Formula; Symmetry; Case; Functional; Remark; Spectral width of the emission at T = 0 K (h⁺ capture, initial q = 0) [eV]
HfZrO4; Pc; complex formed by substitutional C on the O site and interstitial H, O site, CN = 1 Hf + 2 Zr, ⟨d⟩ = 2.11 Å, M = 0 μB (q = +1) and 1 μB (q = 0); DFT-HSE06; "a lower electronic state was found; one charge is never the lowest (negative U); one vibration describes it poorly; the host also self-traps holes; such values missed their lab check"; 0.47